CuGeSr(11-20) (P6_3/mmc), 6.2 Å slab by r2SCAN -> density of states within about 0.2 eV of the Fermi level 0.671 states/eV per atom
C2UV(100) (Pnma), 13.8 Å slab by PBEsol -> density of states within about 0.2 eV of the Fermi level 1.003 states/eV per atom, spin polarisation near the Fermi level 12.90 %
CoNi2Sn4(110) (C2/m), 7.6 Å slab by r2SCAN+rVV10 -> density of states within about 0.2 eV of the Fermi level 0.719 states/eV per atom
MoAl (P4/nmm), (100) surface, 6.4 Å film by SOGGA -> density of states within about 0.2 eV of the Fermi level 0.900 states/eV per atom
Rh2Si (Pnma), (100) surface, 10.7 Å film by PBEsol -> density of states within about 0.2 eV of the Fermi level 0.806 states/eV per atom
Al4MoTi, (001) film, approximately 12 Å in thickness, {001}-oriented with respect to the parent tetragonal axes by PBEsol -> density of states within about 0.2 eV of the Fermi level 0.619 states/eV per atom, largest spin moment on one atom 0.000 μB
Cl2O2Os (I4/mmm), sheet, 3-layer stack by LDA (remark: doubtful) -> density of states within about 0.2 eV of the Fermi level 0.994 states/eV per atom, largest spin moment on one atom 0.000 μB
Al2BaPt(001) (Cmcm), 7.3 Å slab by r2SCAN (remark: doubtful) -> density of states within about 0.2 eV of the Fermi level 0.680 states/eV per atom